{"compound": "(100)-oriented AgSn surface", "space_group": "I4/m", "system": "film thickness 5.3 Å", "method": "PET-OMat-S (machine-learned potential)", "surface energy [J/m²]": 0.43}
{"compound": "AuSn5Sb4", "space_group": "I4/mmm", "method": "r2SCAN", "density of states within about 0.2 eV of the Fermi level [states/eV per atom]": 0.501}
{"compound": "CaMgC3", "space_group": "Pmn21", "method": "HSE06", "calculated band gap [eV]": 1.94}
{"compound": "Sb2Ge2O7", "space_group": "C2/m", "method": "SG4", "electron effective mass [electron masses]": 0.43}
{"compound": "(110)-oriented Y2RuNi surface", "space_group": "Fm-3m", "system": "film thickness 4.7 Å", "method": "PBEsol", "work function [eV]": 3.14}
{"compound": "La2Fe3", "space_group": "P-3m1", "system": "Ru substituting for Fe (6-fold site), 1 in 18", "method": "PET-OMat-S (machine-learned potential)", "substitution energy [eV]": -0.03}
{"compound": "W9SnPt17", "space_group": "Imm2", "method": "rMS-RPBEl", "density of states within about 0.4 eV of the Fermi level [states/eV per atom]": 0.540}
{"compound": "(100)-oriented CaAu4Cd2 surface", "space_group": "I4/mmm", "system": "film thickness 3.5 Å", "method": "r²SCAN+SOC", "remark": "doubtful", "density of states within about 0.2 eV of the Fermi level [states/eV per atom]": 0.478}
{"compound": "BaAu11Zn", "space_group": "C2/m", "system": "indium on the gold site (next to 8 Au and 2 Zn), 9.09% In doping", "method": "PBEsol", "density of states within about 0.4 eV of the Fermi level [states/eV per atom]": 0.267}
{"compound": "ZrPdTe4", "space_group": "P-3m1", "system": "neutral vacancy on the palladium sublattice, relative to the pure elements, supercell of 24 atoms", "method": "r²SCAN+rVV10", "formation energy [eV]": 2.41}
{"compound": "(001)-oriented Na4TlI5 surface", "space_group": "Immm", "system": "film thickness 11.5 Å", "method": "PBEsol", "electron affinity [eV]": 2.13}
{"compound": "(100)-oriented Fe4Ni5 surface", "space_group": "I4/mmm", "system": "film thickness 7.5 Å", "method": "r2SCAN", "density of states within about 0.2 eV of the Fermi level [states/eV per atom]": 0.884, "spin polarisation near the Fermi level [%]": -66.96, "largest spin moment on one atom [μB]": 3.236}
{"compound": "IrPd2Sn4", "space_group": "R-3m", "system": "(11-20) surface, 10.5 Å film", "method": "PBEsol", "density of states within about 0.2 eV of the Fermi level [states/eV per atom]": 0.464}
{"compound": "Sr2AuAl", "space_group": "R3m", "method": "HSE06", "remark": "doubtful", "mean Fermi velocity [10⁵ m/s]": 4.339}
{"compound": "Cs2RbGaF6", "space_group": "Fm-3m", "system": "Cl substituting for F, 1 in 18", "method": "PBEsol", "substitution energy [eV]": 2.15}
{"compound": "Rb2In2PoTe", "space_group": "P-1", "method": "PBEsol", "volume [Å³ per atom]": 39.6}
{"compound": "(11-20)-oriented Y2SnN surface", "space_group": "P63/mmc", "system": "film thickness 8.7 Å", "method": "vdW-DF3-opt2", "density of states within about 0.2 eV of the Fermi level [states/eV per atom]": 0.641}
{"compound": "Nb2Ru3Al", "space_group": "P4/mmm", "system": "(101) surface, 11.7 Å film", "method": "BEEF-vdW", "calculated band gap [eV]": 0.00}
{"compound": "HfSn3S4Se4", "space_group": "Cm", "system": "two-dimensional structure, 1-layer", "method": "r²SCAN+D3(BJ)", "cleavage energy [J/m²]": 0.29}
{"compound": "(001)-oriented YbNi4As2 surface", "space_group": "P42/mnm", "system": "film thickness 5.5 Å", "method": "r2SCAN", "mean distance to the nearest neighbour [Å]": 2.384, "distance between the film's outermost nuclei [Å]": 4.043, "shortest distance between two atoms [Å]": 2.274}
{"compound": "ordered Cd0.8Hg0.2S0.4Se0.6", "space_group": "P1", "system": "phosphorus on the sulfur site (next to 4 Cd), substitution level 1/6", "method": "PBEsol", "calculated widest gap near the Fermi level [eV]": 0.225, "calculated gap between filled and empty levels [eV]": 0.000}
{"compound": "CsClF6", "space_group": "R-3m", "system": "(11-20) surface, 14.3 Å film", "method": "PBEsol", "ionization energy [eV]": 7.79}
{"compound": "Y4CoPd", "space_group": "C2/c", "system": "(001) surface, 10.2 Å film", "method": "HSE06", "remark": "doubtful: it includes the strain energy of another functional's geometry", "surface energy [J/m²]": 1.07}
{"compound": "Heusler LiRhGa2", "method": "LDA", "density of states within about 0.4 eV of the Fermi level [states/eV per atom]": 0.372}
{"compound": "(10-11)-oriented V6WO12 surface", "space_group": "R-3", "system": "film thickness 11.2 Å", "method": "HSE06", "ionization energy [eV]": 4.43}
{"compound": "Y2ZrSb3", "space_group": "I4/mmm", "system": "Bi substituting for Sb (next to 2 Y and 4 Zr), 1 in 15", "method": "PET-OMat-S (machine-learned potential)", "substitution energy [eV]": 0.55}
{"compound": "Sc2ZrPd3", "space_group": "P4/mmm", "system": "neutral vacancy on the zirconium sublattice, relative to the pure elements, supercell of 24 atoms", "method": "MACE-MPA-0 (machine-learned potential)", "formation energy [eV]": 1.90}
{"compound": "VIrAl2", "space_group": "Fm-3m", "method": "PBEsol+DMFT", "largest lasting moment of a d shell in the paramagnet [μB]": 2.696, "largest instantaneous moment of a d shell [μB]": 3.024}
{"compound": "NbWTe4", "space_group": "Cm", "method": "LDA", "remark": "doubtful: it includes the strain energy of another functional's geometry", "formation energy [eV per atom]": -0.22}
{"compound": "(100)-oriented CaAl2Te4 surface", "space_group": "P4/nbm", "system": "film thickness 4.0 Å", "method": "HSE06", "ionization energy [eV]": 6.00}
{"compound": "NaLa2C3O9F", "space_group": "P-6m2", "method": "LDA", "calculated widest gap near the Fermi level [eV]": 3.974, "calculated gap between filled and empty levels [eV]": 3.974}
{"compound": "SnGe2Te3", "space_group": "P3m1", "system": "neutral oxygen interstitial defect, relative to the pure elements, supercell of 24 atoms", "method": "mBEEF", "remark": "doubtful: it includes the strain energy of another functional's geometry", "formation energy [eV]": -0.75}